Calculated properties

r2SCAN+D3(BJ) run on In3GaSe4 [R3m], +1.6% uniaxial strain along [11-20] finished: lowest zone-centre optic mode frequency (negative when imaginary) = 16.80 cm-1
HSE06 run on MgRhZn [P-62m, no. 189] finished: electronic density of states near the Fermi level (within about 0.2 eV) = 0.276 states/eV per atom
PBEsol run on Zr2AgIn [Pmm2, no. 25] finished: bulk modulus K = 109 GPa
SevenNet-0 (machine-learned potential) run on Sc3CoPd2 [P4/mmm] (remark: without LO-TO splitting) finished: ω_max(Γ) = 194 cm-1
LDA run on Al2AsSb [P3m1, no. 156], -2.4% biaxial strain in the (10-10) plane finished: E_strain = 12.38 meV per atom, average in-plane normal stress (+ tensile, − compressive) = -3.335 GPa
optB88-vdW run on HfTiSi [I4/mmm, no. 139] finished: heat of formation = -0.7 eV per atom
r2SCAN run on InAsSnS [R3m, no. 160], on the lattice of InSbSnS finished: electronic density of states near the Fermi level (within about 0.2 eV) = 0.181 states/eV per atom, average band velocity magnitude at EF = 4.890 10⁵ m/s
PET-OMat-S (machine-learned potential) run on Ca2RhAuN [P4/mmm, no. 123] finished: heat of formation = -0.8 eV per atom
PBEsol+D3 run on Cu2InAlSe4 [I-4] finished: calculated band gap = 0.4 eV
PBEsol0 run on Cs2MoOF5 [I4mm, no. 107], -1.2% biaxial strain in the (001) plane finished: lowest zone-centre optic mode frequency (negative when imaginary) = 42.93 cm-1
AM05 run on Mg2CdSc6Zn3 [Cmmm, no. 65] (remark: doubtful: it includes the strain energy of another functional's geometry) finished: heat of formation = -0.2 eV per atom
PBEsol run on SnGe6Si [P3m1] finished: lowest zone-centre optic mode frequency (negative when imaginary) = 40.99 cm-1
OFR2 run on ZrIn2Ga [I4/mmm, no. 139] finished: volume = 20 A^3/atom
PBEsol run on Cd5BeS4Se2 [Pmm2, no. 25] (remark: without LO-TO splitting) finished: ω_max(Γ) = 501 cm-1
HSE06 run on AlAs [P42/mnm, no. 136] finished: calculated minimum direct energy gap = 2.304 eV; vs experimental value: AlAs (F-43m): smallest direct gap 3.0 eV (298 K)
PBEsol run on Gd3RbK2S6 [C2/m, no. 12] (remark: without LO-TO splitting) finished: ω_max(Γ) = 261 cm-1
PBEsol run on Ta2CAs [R3m, no. 160] finished: heat of formation = -0.6 eV per atom
r2SCAN+rVV10 run on CdHgSe2 [R3m, no. 160] finished: volume = 30 A^3/atom
HSE12s+SOC run on Pb3CaTe4 [Cmmm, no. 65] finished: calculated minimum direct energy gap = 0.190 eV
PBEsol run on CaZnN [P42/mmc, no. 131] finished: resistivity–mean free path product in the basal plane = 8.909 10⁻¹⁶ Ω m², Hill-averaged Poisson ratio = 0.254, longitudinal wave velocity of the polycrystalline aggregate = 5.828 km/s, S-wave velocity of the polycrystalline material = 3.348 km/s, Debye temperature from elastic constants = 439.8 K
r2SCAN run on Mo4W5 [P-3m1], +3% shear strain between [1-100] and [0001] finished: lowest zone-centre optic mode frequency (negative when imaginary) = 118.2 cm-1
LDA run on Ni5Ag [Cmmm, no. 65], on the lattice of Ni5In finished: calculated band gap = 0.0 eV
r2SCAN run on Al4GaN5 [R-3m] finished: volume = 8 A^3/atom
r2SCAN run on Ta5NbSi2 [P-4m2, no. 115] finished: density ρ = 13.20 g/cm^3, avg. NN distance rNN = 2.610 Å, a-axis lattice constant = 5.120 Å, lattice constant c = 5.057 Å, average distance d_avg from Nb to the 14 nearest atoms = 2.968 Å, average distance d_avg from Ta to the 14 nearest atoms = 2.962 Å
PET-OMAD-S (machine-learned potential) run on Pb2Sn2TeSSe2 [Pm, no. 6] finished: bulk modulus K = 38 GPa
PBE0 run on BiTlF6 [R-3, no. 148], +1.2% biaxial strain in the (10-10) plane finished: calculated band gap = 4.3 eV
HSE06 run on CrIr2Zn [Cmmm] finished: calculated band gap = 0.0 eV
GW (G0W0 from PBEsol) run on perovskite LaYO3, +1.2% biaxial strain in the (001) plane finished: calculated band gap = 7.4 eV
PET-OMAD-S (machine-learned potential) run on CdZn3S2Se2 [Amm2, no. 38] finished: bulk modulus K = 64 GPa
MACE-MPA-0 (machine-learned potential) run on SrBi2Se6 [P-31m, no. 162] finished: heat of formation = -0.5 eV per atom
DD-r2SCANH run on GeSi4C5 [Imm2] finished: calculated minimum direct energy gap = 2.548 eV
PET-MAD-S 1.6+D3(BJ) (machine-learned potential) run on Cr2S3Se [P3m1], at 6 GPa finished: lowest zone-centre optic mode frequency (negative when imaginary) = 56.70 cm-1